Calculated properties

Crystal & Functional & Remark & Reaction threshold energy from thermochemistry at 0 K [eV] \\
\hline
dissociation of an isolated POF$_3$ molecule into POF$_2$ and F⁻ upon capture of a free electron & CCSD(T)//ωB97X-D3(BJ) & not checked against measurements & 2.78 \\
gas-phase ion-pair formation e⁻ + GaMe(NH2) → Ga(NH2)⁺ + CH3⁻ + e⁻ & r2SCAN-D4//ωB97X-D3(BJ) & not checked against measurements & 9.76 \\